First-principles data

HSE06 + Boltzmann transport with a constant relaxation time predicts that Os2B3 (space group P63/mmc, hexagonal) (structure optimized with r2SCAN) (remark: the same calculation in r2SCAN missed its lab check on Hall coefficients for a constant mean free path) has an ordinary weak-field Hall coefficient at 295 K (negative if electron-like) (field along a) of 3.65 ×10⁻¹⁰ m³/C, an ordinary weak-field Hall coefficient at 295 K (negative if electron-like) (field along c) of -0.865 ×10⁻¹⁰ m³/C and an ordinary weak-field Hall coefficient at 295 K (negative if electron-like) (averaged over directions) of 2.15 ×10⁻¹⁰ m³/C.